When nickel chromate (NiCrO₄) (No. 63) is calculated with r²SCAN+rVV10, the density is 4.35 g/cm³, the energy above competing phases is -90 meV/atom and the cohesive energy is 5.03 eV/atom.
We ran PBEsol on Cr₂CN (No. 187) and found that its density is 6.84 g/cm³ and its states at Fermi level is 0.58 per eV per atom.
We ran r²SCAN+rVV10 on RbNbCl₆ (No. 216) and found that its density is 2.70 g/cm³, its energy above competing phases is 26 meV/atom and its cohesive energy is 3.73 eV/atom.
When Hg2SnF6 (C2/m) is calculated with r²SCAN+rVV10, the density is 7.29 g/cm³, the energy above competing phases is 45 meV/atom and the cohesive energy is 3.25 eV/atom.